Task: estimate the r²SCAN with HSE06 band edges result for crystalline MoTi on amorphous HfO2 with 2 O/nm² between them (remark: a learned potential made the glass; doubtful).
Answer: Schottky barrier height for holes 4.139 eV

Task: estimate the r²SCAN+rVV10 result for Pbam PbZrO3(001), distorted by relaxation, on I41/amd Mo2N(001) (remark: it rests on a soft mode; this method missed its lab check).
Answer: film's through-thickness static dielectric constant κ 90.3

Task: estimate the r²SCAN with HSE06 band edges result for YNi3 on c-BN(001) (remark: this method failed its lab check).
Answer: Schottky barrier height for electrons 2.88 eV and Schottky barrier height for holes 2.90 eV

Q: What does r²SCAN+rVV10 with HSE06 band edges give for the Pt(001)/Mg2SiO4(100) (olivine type) interface?
A: The Schottky barrier height for electrons is 4.18 eV.

Q: What does r²SCAN+rVV10 give for W(110) on Al2O3(0001) (corundum structure) (remark: this method failed a lab check: a work of adhesion's change between two substrates)?
A: The W_sep is 1.37 J/m², the effective work of adhesion min(W_sep, 2γ_metal) is 1.37 J/m² and the equilibrium contact angle is 131 °.

Task: estimate the r²SCAN result for Ge(001) with a ZrRu overlayer.
Answer: interfacial energy γ 0.80 J/m²

Q: What does r²SCAN+rVV10 give for the Pt(111)/OsB2(110) (ruthenium diboride type) interface (remark: this method failed its lab check)?
A: The W_sep is 4.16 J/m², the effective work of adhesion min(W_sep, 2γ_metal) is 4.16 J/m² and the equilibrium contact angle is 11 °.

Q: What does r²SCAN+rVV10 give for the Rh(111)/WO3(−101) (monoclinic tungsten trioxide type) interface (remark: this method failed a lab check: a work of adhesion's change between two substrates)?
A: The W_sep is 0.74 J/m², the effective work of adhesion min(W_sep, 2γ_metal) is 0.74 J/m² and the equilibrium contact angle is 136 °.